Computed values

Crystal; Space group; Method; Lowest photon energy with direct absorption coefficient α_dir ≥ 1 μm⁻¹ [eV]; Theoretical absorption onset relative to the band gap [eV]; Lowest photon energy with direct absorption coefficient α_dir ≥ 10 μm⁻¹ [eV]; Absorption coefficient at 589 nm from direct transitions [per μm]; η_max of an ideal 0.5 μm thick solar cell (direct transitions only) [%]
C7H6AgF3N4O3S; P21; r2SCAN+rVV10 shifted to the HSE06 gap; 4.89; 0.22; 5.30; 0.00; 0.0
monoclinic BiNaB2O5; #5; r2SCAN shifted to the HSE06 gap with spin–orbit coupling; 4.96; 0.00; 5.10; 0.00; 0.0